orthorhombic ThCoSi2 (Cmcm) / DFT (r2SCAN) / K0 148 GPa
monoclinic LiClF2 (C2) / r²SCAN+rVV10 / K0 26 GPa
tetragonal Rb6CdBr8F32 (P422) / r²SCAN+rVV10 / K0 26 GPa
GdCo2RhB2 (Cmmm) / DFT (r2SCAN) / K0 207 GPa